Simulation summary

FeCo2PdN (P4/mmm) (+1.12% shear strain between [110] and [001]) was studied in SCAN, where its net magnetic moment μ equals 1.3 Bohr magnetons per atom.
Within r2SCAN meta-GGA, GaAlBi₂ (R3m) is found to have a crystallographic density Dx of 6.649 g/cm³, a mean nearest-neighbour (NN) spacing of 2.751 Å, a cell length a of 4.497 Å, a c-axis length of 22.02 Å and a mean distance between the bismuth site and the 4 closest atoms of 2.753 Å.